{"compound": "NbCoB2", "space_group": "Pnma", "system": "(210) surface", "method": "r2SCAN", "workfunction [eV]": 4.59}
{"compound": "(10-11) Ni3 O8 Sb1 Zn2 surface", "space_group": "R-3m", "method": "r2SCAN", "workfunction [eV]": 4.26}
{"compound": "γ-Nb4N3", "space_group": "I4/mmm", "system": "interstitial H", "method": "r2SCAN", "binding energy Eb of one inserted H atom [eV]": 0.43, "ΔV_rel(H_i) [Å³]": 0.6, "change in total magnetization of the cell upon insertion of one H atom [μ_B]": 0.00}
{"compound": "Ag2 Ge1 S1 Te2", "space_group": "Cmc2_1", "system": "nickel interstitial (Ni_i)", "method": "r2SCAN+rVV10, against HSE06's band edges", "donor ionisation energy (EC − ED) [eV]": 0.52, "ionisation energy of the defect's deepest level with respect to the closer band edge [eV]": 0.17}
{"compound": "Cd16 Mg7 S8 Se16 Zn1", "space_group": "Pm", "method": "HSEsol", "mean atomic volume [Å³ per atom]": 25.8}
{"compound": "Ag2CdSiTe4", "space_group": "I-4", "method": "HSE06", "calculated smallest direct gap [eV]": 1.48}
{"compound": "(001) In2 Mg1 O4 surface", "space_group": "P4_122", "system": "against: water", "method": "band alignment in G0W0 (on r2SCAN's bands)", "remark": "about 0.4 eV less on a face of like energy", "G0W0 driving force for photocatalytic hydrogen evolution at pH 7 [eV]": -0.02, "limiting overpotential available for splitting neutral water at the most stable facet from one-shot GW [eV]": -0.02}
{"compound": "C1 Ti3 Zn3", "space_group": "Fd-3m", "method": "r2SCAN", "maximum atomic magnetic moment μ_max [μ_B]": 0.20, "magnetization [T]": 0.12, "spin polarization ratio at the Fermi energy (absolute value) [%]": 23, "energy advantage of parallel spin alignment over the best alternative arrangement [meV per magnetic atom]": 4}
{"compound": "(210) Ge1 Ta1 surface", "space_group": "P2_13", "method": "r2SCAN", "workfunction [eV]": 4.57}
{"compound": "Ga1 Sr1", "space_group": "R-3m", "method": "r2SCAN+rVV10", "net spin moment [μB per atom]": 0.00}
{"compound": "Al3 Ta1 Zr4", "space_group": "I4/mcm", "method": "r2SCAN", "mean atomic volume [Å³ per atom]": 19.9}
{"compound": "Ag3 In1 Sr4", "space_group": "Pmm2", "method": "r2SCAN", "mass density [g/cm^3]": 5.00, "decomposition energy ΔEd (compound minus competing phases) [meV/atom]": 27, "atomization energy per atom [eV/atom]": 2.60, "DOS at EF [per eV per atom]": 0.69}